Formula & Symmetry & Theory & Minimum optical phonon frequency ω$_{min}$ at the Γ point (imaginary modes negative) [cm^-1] & Phonon resistivity ρ$_{ph}$ perpendicular to c at T = 300 K [μΩ cm] & e-ph resistivity at 300 K (I ∥ c) [μΩ cm] & Electron-phonon coupling constant λ & Electron mean free path at 300 K [nm] \\
\hline
NbMo$_{2}$ & P$\bar{3}$m1, trigonal & PBEsol & 204.0 & 4.275 & 4.171 & 0.275 & 17.32 \\